Calculated properties

We ran r²SCAN ΔSCF on r²SCAN+rVV10 geometries on a surface Zr atom (bonded to 6 O, and to F of the adsorbate; 1.6 Å below the adsorbate-free surface's top heavy atom) beside intact adsorbed SF6 on ZrO2(-111) (monoclinic, hydroxylated, bridging OH at 4.5 nm⁻²) (at a coverage of 0.75/nm²) (remark: its lab check passed, but had no case like this; its calibration, in a metal, may not carry over; less sure for a transition metal in a compound) and found that its binding energy E_b of the zirconium 3d5/2 level with respect to the vacuum level of the surface without adsorbates (calibrated to one measured line) is 185.90 eV.